Simulation summary

At the r²SCAN level, an O atom (bonded to 1 In, 2 Ga and 1 Zn; 3.58 Å from the defect) at an O vacancy (charge +2; the missing O was bonded to 3 Ga and 1 Zn; nearest metals Ga at 2.1 Å, Ga at 2.3 Å, Ga at 2.3 Å, Zn at 2.4 Å and Ga at 3.0 Å) in amorphous In-Ga-Zn oxide (In:Ga:Zn = 1:3:2) (remark: not checked against measurements; a learned potential made the glass; without the cell's charged background, about 0.2 eV higher per unit of positive charge; with the core hole its sign may differ) shows an initial-state O 1s core-level binding energy shift relative to the O average in the defect-free film of -0.07 eV and an initial-state O 1s core-level binding energy shift relative to the same atom in the defect-free structure of 0.07 eV.
According to optB88-vdW//rev-vdW-DF2, the reaction CH3CHC* → CH2CHC* + H* on Pt(111) (remark: not checked against measurements) has a reaction energy for separately adsorbed reactants and products of 0.25 eV.
According to optB86b-vdW on r2SCAN geometries, Ti diffusing by the vacancy mechanism in cubic NiSi$_2$ [Fm-3m] (Ni-site substitutional–vacancy pair, vacancy also on the Ni site) (remark: the same calculation in r2SCAN missed its lab check; an upper bound) has an E$_a$ for diffusion at constant c$_v$ of 1.29 eV.
At the rev-vdW-DF2 level, the band of the O-H stretch of weakly hydrogen-bonded OH bonded to Si (one mode per cell) at the reacting site after the step O-H* + MoO2Cl2 → O-MoO2Cl* + HCl on OH-modified Si(111) with one Si–OH bond at every surface Si atom (supercell cross-section 1.2 nm²) (remark: not checked against measurements; an idealized termination; the product may have lower forms) shows an out-of-plane IR intensity per cell of 20 km/mol.
According to r2SCAN + one-dimensional multiphonon theory with HSE06 coupling, N on O's site next to Zn on Ga's site in InGaZnO4 [P2/m] (with its cations ordered, on the O site with 1 Ga + 3 In neighbours at a mean 2.15 Å, net spin 1 μB at charge +3 and 2 μB at charge +2, in a metastable form at charge +2) (remark: it has rearranged away from the named sites; an unsure charge correction; from an extrapolated curve; such values missed their lab check badly, and real capture can be far faster) has a direct multiphonon-emission cross section for conduction-band electron capture at 300 K, q = +3 of 1.1e-14 cm².
According to B3LYP-D4/C-PCM, Ge–Ge bond oxidation by H$_2$O$_2$ in water (Ge(GeH$_3$)(SiH$_3$)(OH)-GeH$_3$ cluster model of SiGe) (oxidation in a single elementary step, 1 molar etchant, 3 more waters included explicitly) (remark: this method missed its lab check; a lower path may exist; ωB97M-V's barriers for Ge and SiGe are far above those from measured etch rates) has a rise in G at 25 °C evaluated between the same two points as the ωB97M-V barrier of 137.5 kJ mol⁻¹.
At the LAK on r2SCAN geometries level, an O atom (bonded to 2 In and 2 Ga; 3.85 Å from the defect) at an O vacancy holding one H (charge -1; as H on metal; the missing O was bonded to 2 In and 1 Ga; nearest metals Ga at 1.7 Å, In at 1.8 Å, In at 2.2 Å, Ga at 3.1 Å and Ga at 3.4 Å) in amorphous In-Ga-Zn oxide (In:Ga:Zn = 3:2:1) (remark: such values missed their lab check; a learned potential made the glass; it may ionize in a larger cell; metals trap two of the electrons, and in HSE06 such forms are almost never as stable as charge +1) shows a ¹⁷O QCC (C_Q) of -1.96 MHz.
At the LAK on r2SCAN geometries level, an O atom (bonded to 2 Ga and 1 Zn; 3.05 Å from the defect) at interstitial H (charge -1; as H on metal; nearest metals Ga at 1.6 Å, Zn at 1.8 Å, Zn at 3.0 Å, Ga at 3.4 Å and Ga at 3.4 Å) in a-GaZnO (Ga:Zn = 2:1) (remark: such values missed their lab check; a learned potential made the glass; usually not the lowest form at this charge) shows a ¹⁷O QCC (C_Q) of 4.73 MHz.
At the PBEsol on rescaled r2SCAN geometries level, an additional Ar atom in a-Ta$_4$N$_5$ (zero-point energy omitted, average of the model structures) (remark: not checked against measurements; a most stable site has a host atom moved to another place, and a lower one may have been missed; a cell of the glass isn't fully settled; a learned potential made the glass) shows a solution energy of argon at the most stable site per atom, w.r.t. Ar gas of 2.51 eV.
According to r2SCAN on HSE06 geometries, F on O's site next to S on O's site in alpha-quartz SiO2 [P3221] (charge 0, spin 1/2, about C1 symmetry, nucleus: S with 2 Si at 2.07 to 2.11 Å, part of the defect, 2.11 Å from the atom with the most spin) (remark: this charge is never the stable one) has a ³³S NQCC of 20.5 MHz and a local spin population from Voronoi analysis of 0.130 electrons.
According to LAK with a full core hole on r2SCAN geometries, an O atom (neighbours Zn at 1.94 Å (which has 4 O), Zn at 1.96 Å (4 O), Zn at 1.99 Å (4 O), Zn at 2.00 Å (4 O)) in non-crystalline In–Ga–Zn oxide with [In]:[Ga]:[Zn] = 5:1:6 (defect-free, melt-quenched sample 6, broadened by 1 eV, energy scale aligned to the experimental peak of ZnO) (remark: not checked against measurements; a learned potential made the glass) has a peak absorption cross section at the oxygen K edge (1st peak out of 3) of 1.10 Mb, a X-ray absorption cross-section σ at the 2nd of 3 O K-edge peaks of 0.84 Mb and an O K-edge XANES peak cross-section (peak 3 of 3) of 0.40 Mb.
According to ωB97M-V//ωB97X-D3(BJ), the prereactive complex in the gas-phase abstraction reaction of Al(CH$_3$)$_3$ with NH$_2$ forming Al(CH$_2$)(CH$_3$)$_2$ and NH$_3$ (doublet state) (remark: not checked against measurements) has a H(298 K) − ΣH(free reactants, 298 K) of -127.9 kJ mol⁻¹.
At the HSE06//r2SCAN+rVV10 level, the removal of one surface atom as GeH4(g) on Ge(111), with one H on each top Ge atom, after adsorbing 3.2 H per nm² (1.25 nm² cell) (remark: not checked against measurements; a rebuilt layer, which a real surface needn't reach; an upper bound) shows a lowest-energy removal cost among the sites examined, any ligands taken off the surface of 1.35 eV.
At the RPBE on r2SCAN geometries level, B at an Ta site in a-TaC (avg. over sites) (remark: not checked against measurements; a learned potential made the glass; some hops differ from the host atom's; sites were chosen for an easy hop of the host's atom) shows a binding energy of the solute–V_Ta pair at neighbouring sites (positive = bound) of 0.04 eV and a ΔE$_a$ vs Ta self-diffusion, vacancy hop (barrier difference − binding) of -0.59 eV.
According to harmonic transition-state theory on rev-vdW-DF2, the reaction Al(C2H5)(Cp)* → Al(Cp)* + C2H5* on Al/Cu-terminated η2-CuAl(001) (axes b < c < a) (remark: this method missed its lab check on barriers) has a lg(k$_{fwd}$/s⁻¹) at 200 °C of 10.0, a lg(k$_{fwd}$/s⁻¹) at 300 °C of 10.7, a lg(k$_{fwd}$/s⁻¹) at 400 °C of 11.2 and a log10 of the reverse rate constant in s⁻¹ at 300 °C, per site at unit coverages of 8.4.
At the rev-vdW-DF2 level, CH$_2$OH on Ir(111) at an initial Cp coverage of 1.9 nm⁻² (cell cross-section 1.61 nm^2) (remark: the layer has a lower arrangement that the search missed) shows a q$_{Bader}$(ads) of -0.14 e, an adsorbate-induced work function change of -0.08 eV and a highest harmonic vibrational frequency of the adsorbate of 3397 cm^-1.